First-principles data

r²SCAN gives Pd at the Σ13 (320) symmetric tilt grain boundary about [001] in fcc Cu (replacing the most tightly squeezed copper atom, one solute atom for every 0.69 nm²) (remark: this method missed its lab check) a dopant or impurity segregation energy, bulk Cu substitutional site as zero (negative if trapped) of 0.22 eV.
r²SCAN predicts that Ru at the Cu(111)/α-Al2O3(0001) coincidence interface with Al-terminated α-Al2O3 (substituting on the most open Cu site, one solute atom per 0.72 nm², matched at 13:4 surface cells, rotated by 13.9°, Al2O3 strained by -4.2% and -4.2%) (remark: not checked against measurements; an idealized interface, with no sites tried inside the Al2O3; the cell's two interfaces act on each other across the thin layer) has a dopant or impurity segregation energy, bulk Cu substitutional site as zero (negative if trapped) of 0.02 eV.
r²SCAN gives Ag at the coincidence interface of Cu(111) with Ta-terminated WC-type TaN(0001) (substituting on the most compressed Cu site, one solute atom per 0.66 nm², matched at 4:3 surface cells, rotated by 30°, TaN strained by -0.6% and -0.6%) (remark: not checked against measurements; an idealized interface, with no sites tried inside the TaN) a dopant or impurity segregation energy, bulk Cu substitutional site as zero (negative if trapped) of -0.01 eV.
r²SCAN gives interfacial Mo in the Cu(111)/Si3N4(0001) coincidence interface (beta polymorph of Si3N4) (substituting on the most open Cu site, one solute atom per 0.50 nm², matched at 9:1 surface cells, rotated by 0°, Si3N4 strained by -0.3% and -0.3%) (remark: not checked against measurements; an idealized interface, with no sites tried inside the Si3N4; the solute relaxes over 1 Å off that site) a dopant or impurity segregation energy, bulk Cu substitutional site as zero (negative if trapped) of 0.06 eV.
r²SCAN predicts that Pd at the coincidence interface of Cu(111) with Ti-terminated TiN(111) (one solute atom per 0.66 nm², matched at 4:3 surface cells, rotated by 30°, TiN strained by -2.4% and -2.4%) (remark: not checked against measurements; an idealized interface, with no sites tried inside the TiN) has a solute binding energy at the most stable site relative to a substitutional site in bulk Cu, negative if bound of -0.26 eV.
GGA-PBEsol gives Ru at the coincidence interface of Cu(111) with Ru(0001) (1 solute per 0.72 nm², 13:12 surface unit cell match, twist angle 16.1°, Ru strain -2.7% and -2.7%) (remark: not checked against measurements; an idealized interface, with no sites tried inside the Ru) a solute binding energy at the most stable site relative to a substitutional site in bulk Cu, negative if bound of -0.43 eV.
r²SCAN gives interfacial Zr in the Cu(111)/SiO2(0001) coincidence interface (crystalline SiO2, α-quartz structure, O-terminated) (substituting for Cu 0.6 Å from the interface plane, towards the SiO2, one solute atom per 0.66 nm², matched at 4:1 surface cells, rotated by 0°, SiO2 strained by 2.8% and 2.8%) (remark: not checked against measurements; an idealized interface, with no sites tried inside the SiO2; the solute relaxes over 1 Å off that site) a dopant or impurity segregation energy, bulk Cu substitutional site as zero (negative if trapped) of -3.23 eV.
r²SCAN predicts that interfacial Mn at coincident Cu(111)/w-AlN(0001) (Al-terminated) (substituting on the most open Cu site, one solute atom per 0.72 nm², matched at 13:9 surface cells, rotated by 13.9°, AlN strained by -2.2% and -2.2%) (remark: not checked against measurements; an idealized interface, with no sites tried inside the AlN) has a dopant or impurity segregation energy, bulk Cu substitutional site as zero (negative if trapped) of 0.06 eV.
rev-vdW-DF2 gives interfacial Sn in the Cu(111)/two-layer graphene coincidence supercell (0.66 nm² per solute atom, 12:13 coincidence of surface unit cells, 16.1° in-plane rotation, strain in graphene of -1.5% and -1.5%) (remark: not checked against measurements; an idealized interface, with no sites tried inside the graphene) a solute binding energy at the most stable site relative to a substitutional site in bulk Cu, negative if bound of -1.08 eV.
r²SCAN predicts that Mn at the coincidence-site interface formed by Cu(111) and 3C-SiC(-1-1-1) with C termination (solute occupying the most compressed Cu site, one per 0.72 nm², surface cells matched 13:9, rotated by 13.9°, SiC strained -1.4% and -1.4%) (remark: not checked against measurements; an idealized interface, with no sites tried inside the SiC) has a dopant or impurity segregation energy, bulk Cu substitutional site as zero (negative if trapped) of -0.21 eV.